near-interface As dangling bond back-bonded to one Al, one Ga and one In in Al₂O₃/As-terminated In₀.₅Ga₀.₅As(001), 1.1 Å into the In0.5Ga0.5As from interface 1, the upper As-terminated (001) face of In0.5Ga0.5As against Al2O3, total charge 0, reaction: among the atoms of As• + NH3, a step that breaks As-As and N-H and forms As-H and As-N
functional: r²SCAN
remark: one path at one site in one model; not checked against measurements
energy change from the isolated neutral dangling bond and gaseous NH₃ to the initial state: -0.46 eV
energy of the final state with respect to the neutral dangling bond plus free NH₃: 0.24 eV